According to DFT (r2SCAN), the complex formed by the O interstitial and S on the C site (O_i–S_C) in 4H-silicon carbide [P6_3mc] (4H structure, charge state 0, at the carbon site coordinated by 4 silicon atoms at 1.89 Å) (remark: such values missed their lab check) has a carbon 1s initial-state chemical shift in binding energy, referenced to the perfect lattice and averaged over the 2 atoms in the lower-valued of 2 distinct sets lying 2.7 Å from the centre of the defect of -0.73 eV, a carbon 1s initial-state chemical shift in binding energy, referenced to the perfect lattice and averaged over the 2 atoms in the higher-valued of 2 distinct sets lying 2.7 Å from the centre of the defect of -0.17 eV, a C 1s binding energy shift relative to defect-free bulk in the initial-state approximation (single atom 3.6 Å from the defect centre) of -0.32 eV and a C 1s binding energy shift relative to defect-free bulk in the initial-state approximation (single atom 3.8 Å from the defect centre) of 0.17 eV.